DFT results

amorphous gallium zinc oxide with an atomic Ga:Zn ratio of 1:5, O atom (bonded to 4 Zn; 3.16 Å from the defect) at an O vacancy holding two H (charge +2; as one H on metal and a hydroxyl; the missing O was bonded to 4 Zn; nearest metals Zn at 1.9 Å, Zn at 2.0 Å, Zn at 2.4 Å, Zn at 2.7 Å and Zn at 3.5 Å)
functional: r2SCAN
remark: not checked against measurements; a learned potential made the glass; without the cell's charged background, about 0.2 eV higher per unit of positive charge; with the core hole its sign may differ
initial-state O 1s core-level binding energy shift relative to the O average in the defect-free film: 0.02 eV
initial-state contribution to the O 1s binding energy shift, referenced to the same atom with no defect present: 0.19 eV

amorphous multicomponent oxide with In, Ga and Zn cations in a mole ratio of 1:1:4, O atom (neighbours Ga at 1.94 Å (which has 4 O), Ga at 1.94 Å (4 O), Zn at 2.06 Å (4 O), In at 2.25 Å (5 O); 3.15 Å from the defect) at an O vacancy holding two H (charge 0; as two H on metals; the missing O was bonded to 2 In and 2 Zn; nearest metals In at 2.0 Å, Zn at 2.1 Å, Zn at 2.2 Å, In at 2.9 Å and Ga at 3.1 Å)
functional: r2SCAN
remark: not checked against measurements; a learned potential made the glass; with the core hole its sign may differ
initial-state O 1s core-level binding energy shift relative to the O average in the defect-free film: 0.62 eV
initial-state contribution to the O 1s binding energy shift, referenced to the same atom with no defect present: 0.74 eV

amorphous multicomponent oxide with In, Ga and Zn cations in a mole ratio of 3:1:1, O atom (bonded to 4 In; 3.64 Å from the defect) at interstitial H (charge +1; as a hydroxyl; nearest metals In at 2.6 Å, Ga at 2.7 Å, In at 2.7 Å, In at 2.9 Å and In at 3.0 Å)
functional: r2SCAN
remark: not checked against measurements; a learned potential made the glass; without the cell's charged background, about 0.2 eV higher per unit of positive charge; with the core hole its sign may differ
initial-state O 1s core-level binding energy shift relative to the O average in the defect-free film: -0.03 eV
initial-state contribution to the O 1s binding energy shift, referenced to the same atom with no defect present: 0.19 eV

amorphous indium zinc oxide with an atomic In:Zn ratio of 5:1, O atom (bonded to 3 In; to 4 In without the defect; 3.59 Å from the defect) at interstitial H (charge -1; as a hydroxyl; nearest metals In at 2.6 Å, In at 2.7 Å, In at 2.7 Å, In at 3.0 Å and In at 3.1 Å)
functional: r2SCAN
remark: not checked against measurements; a learned potential made the glass; it may ionize in a larger cell; metals trap two of the electrons, and in HSE06 such forms are almost never as stable as charge +1; includes a lasting rearrangement of the glass; without the cell's charged background, about 0.2 eV higher per unit of positive charge; with the core hole its sign may differ
initial-state O 1s core-level binding energy shift relative to the O average in the defect-free film: -0.81 eV
initial-state contribution to the O 1s binding energy shift, referenced to the same atom with no defect present: -1.09 eV

amorphous indium zinc oxide with an atomic In:Zn ratio of 2:1, O atom (bonded to 2 In and 2 Zn; 3.24 Å from the defect) at an O vacancy (charge +2; the missing O was bonded to 3 In; nearest metals In at 2.3 Å, In at 2.7 Å, In at 2.8 Å, Zn at 2.9 Å and Zn at 3.0 Å)
functional: r2SCAN
remark: not checked against measurements; a learned potential made the glass; includes a lasting rearrangement of the glass; without the cell's charged background, about 0.2 eV higher per unit of positive charge; with the core hole its sign may differ
initial-state O 1s core-level binding energy shift relative to the O average in the defect-free film: 0.35 eV
initial-state contribution to the O 1s binding energy shift, referenced to the same atom with no defect present: 0.21 eV

amorphous gallium zinc oxide with an atomic Ga:Zn ratio of 1:1, O atom (bonded to 1 Ga and 2 Zn; 2.74 Å from the defect) at an O vacancy (charge 0; the missing O was bonded to 1 Ga and 2 Zn; nearest metals Ga at 1.5 Å, Zn at 1.6 Å, Zn at 1.8 Å, Zn at 2.9 Å and Zn at 3.8 Å)
functional: r2SCAN
remark: not checked against measurements; a learned potential made the glass; with the core hole its sign may differ
initial-state O 1s core-level binding energy shift relative to the O average in the defect-free film: -0.21 eV
initial-state contribution to the O 1s binding energy shift, referenced to the same atom with no defect present: 0.19 eV

amorphous indium gallium oxide with an atomic In:Ga ratio of 1:5, O atom (bonded to 2 Ga; 3.19 Å from the defect) at interstitial H (charge -1; as a hydroxyl; nearest metals Ga at 2.3 Å, Ga at 2.5 Å, Ga at 2.6 Å, Ga at 2.7 Å and Ga at 2.7 Å)
functional: r2SCAN
remark: not checked against measurements; a learned potential made the glass; metals trap two of the electrons, and in HSE06 such forms are almost never as stable as charge +1; includes a lasting rearrangement of the glass; without the cell's charged background, about 0.2 eV higher per unit of positive charge; with the core hole its sign may differ
initial-state O 1s core-level binding energy shift relative to the O average in the defect-free film: -1.07 eV
initial-state contribution to the O 1s binding energy shift, referenced to the same atom with no defect present: -0.03 eV

amorphous indium gallium oxide with an atomic In:Ga ratio of 1:2, O atom (bonded to 2 In and 1 Ga; 2.79 Å from the defect) at an O vacancy holding two H (charge 0; as two H on metals; the missing O was bonded to 1 In and 2 Ga; nearest metals Ga at 2.0 Å, Ga at 2.2 Å, In at 2.3 Å, Ga at 2.8 Å and Ga at 3.5 Å)
functional: r2SCAN
remark: not checked against measurements; a learned potential made the glass; with the core hole its sign may differ
initial-state O 1s core-level binding energy shift relative to the O average in the defect-free film: -0.47 eV
initial-state contribution to the O 1s binding energy shift, referenced to the same atom with no defect present: 0.21 eV

amorphous InGaZnO4, interstitial H (charge -1)
functional: r2SCAN
remark: not checked against measurements; a learned potential made the glass; without the cell's charged background, about 0.2 eV higher per unit of positive charge; with the core hole its sign may differ; some sites aren't minima in HSE06; some sites include a lasting rearrangement of the glass; most sites probably have a lower form
average over 66 defect sites of the mean initial-state O 1s core-level binding-energy shift of O atoms within 4 Å of the defect, relative to the same atoms without the defect: -0.12 eV
initial-state O 1s BE shift (avg. over O within 4 Å of the defect vs. same atoms without it, min. of 66 sites): -0.26 eV
O 1s core-level shift ΔE_B in the initial-state approximation, averaged over all O within 4 Å of the defect and referenced to those atoms without the defect (highest value among 66 sites): 0.19 eV

amorphous gallium zinc oxide with an atomic Ga:Zn ratio of 5:1, O atom (bonded to 3 Ga; 3.19 Å from the defect) at interstitial H (charge -1; as a hydroxyl; nearest metals Ga at 2.4 Å, Ga at 2.5 Å, Ga at 2.9 Å, Ga at 3.0 Å and Ga at 3.2 Å)
functional: r2SCAN
remark: not checked against measurements; a learned potential made the glass; metals trap two of the electrons; includes a lasting rearrangement of the glass; without the cell's charged background, about 0.2 eV higher per unit of positive charge; with the core hole its sign may differ
initial-state O 1s core-level binding energy shift relative to the O average in the defect-free film: 0.02 eV
initial-state contribution to the O 1s binding energy shift, referenced to the same atom with no defect present: -0.11 eV

amorphous In-Ga oxide (In:Ga = 1:1), O atom (bonded to 1 In and 2 Ga; 3.63 Å from the defect) at an O vacancy (charge 0; the missing O was bonded to 1 In and 2 Ga; nearest metals Ga at 1.4 Å, In at 1.9 Å, Ga at 2.2 Å, In at 3.6 Å and Ga at 3.7 Å)
functional: r2SCAN
remark: not checked against measurements; a learned potential made the glass; with the core hole its sign may differ
initial-state O 1s core-level binding energy shift relative to the O average in the defect-free film: 0.35 eV
initial-state contribution to the O 1s binding energy shift, referenced to the same atom with no defect present: -0.09 eV

amorphous multicomponent oxide with In, Ga and Zn cations in a mole ratio of 4:1:1, O atom (bonded to 3 In and 1 Zn; 3.18 Å from the defect) at an O vacancy holding one H (charge +1; as H on metal; the missing O was bonded to 2 In and 1 Ga; nearest metals Ga at 1.7 Å, In at 2.4 Å, In at 2.6 Å, In at 3.3 Å and In at 3.6 Å)
functional: r2SCAN
remark: not checked against measurements; a learned potential made the glass; without the cell's charged background, about 0.2 eV higher per unit of positive charge; with the core hole its sign may differ
initial-state O 1s core-level binding energy shift relative to the O average in the defect-free film: 0.24 eV
initial-state contribution to the O 1s binding energy shift, referenced to the same atom with no defect present: 0.09 eV